Computed values

At the transition-state theory on r2SCAN+rVV10 level, the reaction [C4H10N]* + MoO2Cl2 → Cl* + [C4H10N]MoO2Cl* at a full inhibitor layer of butylamine (bound by BuNH2 + OH* → C4H10N* + H2O; 3.6 per nm²), less one molecule per cell, on amorphous Al2O3 with 7.2 OH per nm² (1.11 nm² cell, gas at 10 Pa) (remark: not checked against measurements; an unconfirmed saddle; one patch of a glass that a learned potential made; other bonds change too; the product can fall back, so it assumes a further step that takes 1 s; the slab has a lower form; with estimated vibrations) shows a log10 of the net rate per site in s⁻¹, ignoring competing reactions (250 °C) of -1.3, a log10 of the net rate per site in s⁻¹, ignoring competing reactions (400 °C) of -1.2 and a log10 of the net rate per site in s⁻¹, ignoring competing reactions (550 °C) of -2.9.
According to r2SCAN+rVV10, the reaction C6H6 → C6H5* + H* (by C-H scission) on bare Mo(110) (1.12 nm² cell) has a Bader charge of the reacting Mo atom at the transition state of 0.32 e, a Bader charge of the reacting C atom at the transition state of -0.42 e and a Bader charge of the reacting H atom at the transition state of -0.16 e.
At the PBEsol level, a single Mo adatom on one layer of pseudomorphic Pd on W(110) (remark: the same calculation in r2SCAN+rVV10 missed its lab check on metal adatoms; functionals disagree on its spin; the added element's arrangement is assumed) shows an adsorption energy from the free atom (negative if bound) of -3.365 eV.
According to rev-vdW-DF2//r2SCAN+rVV10, the reaction [C2F3O2]* + HfCl4 → Cl* + [C2F3O2]HfCl3* at a full inhibitor layer of CF3COOH (bound by CF3COOH + OH* → C2O2F3* + H2O; 4.2 per nm²), less one molecule per cell, on amorphous HfO₂ with 6.7 OH/nm² (1.19 nm² cell) (remark: not checked against measurements; an unconfirmed saddle; one patch of a glass that a learned potential made) has a transition-state energy (relative to the separated reactants) of 0.19 eV and an activation barrier (from the adsorbed state) of 0.72 eV.